Task: estimate the HSE06+D3(BJ) result for a zinc-for-indium substitution in a sheet of InSe (site fraction 1/24).
Answer: net μ$_{spin}$ per cell 1 μ_B and max. atomic spin moment m$_{s}$ 0.175 μ_B

Task: estimate the DFT-PBE result for a neutral vacant gallium site (site 6 of 6) in Ga$_{6}$P$_{5}$As (Cm, no. 8) (36-atom supercell) (remark: doubtful).
Answer: net μ$_{spin}$ per cell 0.332 μ_B and max. atomic spin moment m$_{s}$ 0.037 μ_B

Task: estimate the DFT (LDA) result for a neutral sulfur-on-magnesium antisite defect (site 3 of 3) in Mg$_{6}$ZnS$_{7}$ (R$\bar{3}$m, no. 166) (42-atom supercell).
Answer: net μ$_{spin}$ per cell 1.998 μ_B and max. atomic spin moment m$_{s}$ 1.040 μ_B

Q: What does SCAN give for neutral interstitial sulfur in MnCr$_{2}$S$_{4}$ (Fd$\bar{3}$m, no. 227) (28-atom supercell)?
A: The net μ$_{spin}$ per cell is 3.999 μ_B and the max. atomic spin moment m$_{s}$ is 4.197 μ_B.

Task: estimate the r²SCAN+D3(BJ) result for a neutral vacant sulfur site in HfSSe (P$\bar{3}$m1, no. 164) (24-atom supercell) (remark: doubtful: the moment doesn't fit the electron count, so bands are partly filled on this k-mesh).
Answer: net μ$_{spin}$ per cell 1.718 μ_B and max. atomic spin moment m$_{s}$ 0.241 μ_B

Task: estimate the rev-vdW-DF2+U result for a vanadium-for-molybdenum substitution (next to 3 S and 3 Se) in Mo$_{2}$SSe$_{2}$Te (P3m1, no. 156) (doped with 25% vanadium).
Answer: net μ$_{spin}$ per cell 1.08 μ_B and max. atomic spin moment m$_{s}$ 1.432 μ_B

Task: estimate the DFT-PBE result for a neutral I vacancy in CsCl-type CsI (Pm-3m) (32-atom cell) (remark: doubtful).
Answer: net μ$_{spin}$ per cell 0.935 μ_B

Task: estimate the DFT-PBEsol result for a nitrogen-for-oxygen substitution (next to 1 W) in ordered W$_{0.5}$Mo$_{0.5}$O$_{3}$ (P4mm, no. 99) (doped with 16.7% nitrogen).
Answer: net μ$_{spin}$ per cell 1 μ_B and max. atomic spin moment m$_{s}$ 0.422 μ_B

Task: estimate the DFT-PBEsol result for a nitrogen-for-oxygen substitution (next to 1 Ge and 2 Hf) in HfGeO$_{4}$ (Cmmm, no. 65) (doped with 25% nitrogen).
Answer: net μ$_{spin}$ per cell 1 μ_B and max. atomic spin moment m$_{s}$ 0.777 μ_B

Task: estimate the LAK result for an antimony-for-silicon substitution (site 3 of 5) in SnSi$_{5}$ (P3m1, no. 156) (site fraction 1/20) (remark: doubtful).
Answer: net μ$_{spin}$ per cell 0.408 μ_B and max. atomic spin moment m$_{s}$ 0.012 μ_B

Task: estimate the PBE0 result for a lead-for-silver substitution in RbAgO (I4/mmm, no. 139) (site fraction 1/12) (remark: doubtful).
Answer: net μ$_{spin}$ per cell 1 μ_B

Q: What does DFT-PBE give for a phosphorus-for-oxygen substitution (4-fold site) in Na$_{2}$Cu$_{2}$TeO$_{6}$ (C2/m, no. 12) (site fraction 1/24)?
A: The net μ$_{spin}$ per cell is 1 μ_B and the max. atomic spin moment m$_{s}$ is 0.556 μ_B.